Computed values

Task: estimate the r2SCAN+rVV10 result for one H2 molecule in non-crystalline WO3 (static, min.-energy site, 1 cell, d(center–nearest atom) = 2.9 Å in pristine glass, min. contact d(H···O) = 2.67 Å) (remark: a learned potential made the glass; its cells are open ones, with large voids; a structure isn't fully relaxed).
Answer: ω_harm of the guest (highest mode, fixed host) 4350 cm^-1, harmonic wavenumber ν̃ of the 2nd highest guest mode in a rigid glass matrix 320 cm^-1, 3rd highest guest harmonic frequency in the frozen-host approximation 270 cm^-1, guest harm. vib. freq. (4th highest, glass fixed) 210 cm^-1, guest harm. vib. freq. (5th highest, glass fixed) 190 cm^-1 and guest harm. vib. freq. (6th highest, glass fixed) 180 cm^-1

Task: estimate the r2SCAN+rVV10 result for one Ar atom in hydrogenated amorphous silicon carbon nitride (SiCN:H) with 21 at.% H (model composition Si46N32C26H28) (at one cell's bottleneck, in a ring of 10 Si, 6 C and 4 N atoms, centred 1.69 Å from the nearest atom of the undisturbed glass, closest contact Ar to H 2.24 Å, at the transition state) (remark: the glass is a bond-switching model).
Answer: ω_harm of the guest (highest mode, fixed host) 230 cm^-1 and harmonic wavenumber ν̃ of the 2nd highest guest mode in a rigid glass matrix 70 cm^-1